| crystal | case | functional | remark | result |
|---|---|---|---|---|
| Ge(OSiH₃)₂(SiH₃)-SiH₃ + HF₂⁻(aq) (Ge–Si cleavage, cluster model of SiGe under native oxide) | extra explicit waters: 3, etchant: 1 M, mechanism: associative | r²SCAN-D4/SMD//B3LYP-D4 | this method missed its lab check | Gibbs free energy of association of the separated reactants into the reactant complex at 25 °C 24.3 kJ mol⁻¹; free-energy difference at 25 °C (first intermediate, an adduct, minus separated reactants) 23.6 kJ mol⁻¹; Gibbs free energy change at 25 °C from the separated reactants to the second intermediate, with the bond broken and a new group bonded to the central atom 131.9 kJ mol⁻¹; ΔG of the product complex vs. separated reactants (25 °C) -30.5 kJ mol⁻¹ |
| the aqueous cleavage of the Si-C bond of Si(OH)3-CH2SiH3 (a cluster model of SiC or SiCO) by acid hydrolysis with H3O⁺ | 1 further explicit water, etchant at 1 mol/L, dissociative path | PBE0-D3(BJ)/SMD//B3LYP-D4 | this method missed its lab check; with so few waters the separated reactants lie too high, so the etchant seems too reactive | Gibbs free energy of association of the separated reactants into the reactant complex at 25 °C 17.0 kJ mol⁻¹; Gibbs free energy of the first transition state (H transfer) relative to the separated reactants at 25 °C 143.2 kJ mol⁻¹; relative Gibbs free energy of Int1 (bond unbroken, 25 °C, separated reactants = 0) 118.8 kJ mol⁻¹; ΔG of IM2 relative to isolated reactants at 25 °C (bond broken, vacated site empty) 95.5 kJ mol⁻¹; ΔG of the product complex vs. separated reactants (25 °C) -28.2 kJ mol⁻¹ |
| reaction Si(OH)₃-SiH₂OH + HF (Si-Si cleavage, aqueous, Si cluster model) | extra explicit waters: 3, etchant: 1 M, mechanism: associative | ωB97M-V/C-PCM//B3LYP-D4 | this method missed its lab check | Gibbs free energy of association of the separated reactants into the reactant complex at 25 °C 15.0 kJ mol⁻¹; free energy of TS1 (Si–F formation with H transfer) relative to the isolated reactants at 25 °C 56.6 kJ mol⁻¹; free-energy difference at 25 °C (first intermediate, an adduct, minus separated reactants) 35.2 kJ mol⁻¹; G(TS2) − G(separated reactants) for the Si–Si bond-breaking step at 25 °C 84.9 kJ mol⁻¹; Gibbs free energy change at 25 °C from the separated reactants to the second intermediate, with the bond broken and a new group bonded to the central atom 42.4 kJ mol⁻¹; Gibbs free energy of TS3 (2 H transfers) relative to the separated reactants at 25 °C 56.5 kJ mol⁻¹ |
| Si–Si bond scission by HF₂⁻ in water for the silicon model cluster Si(OH)₂F–SiH₃ | extra explicit waters: 3, etchant: 1 M, mechanism: associative | PBE0-D3(BJ)/SMD//B3LYP-D4 | this method missed its lab check | Gibbs free energy of association of the separated reactants into the reactant complex at 25 °C 6.5 kJ mol⁻¹; Gibbs free energy change at 25 °C from the separated reactants to transition state 1 (Si-F bond-forming step) 26.6 kJ mol⁻¹; free-energy difference at 25 °C (first intermediate, an adduct, minus separated reactants) 11.8 kJ mol⁻¹; G(TS2) − G(separated reactants) for the Si–Si bond-breaking step at 25 °C 66.7 kJ mol⁻¹; Gibbs free energy change at 25 °C from the separated reactants to the second intermediate, with the bond broken and a new group bonded to the central atom 37.2 kJ mol⁻¹; ΔG of the product complex vs. separated reactants (25 °C) -99.5 kJ mol⁻¹ |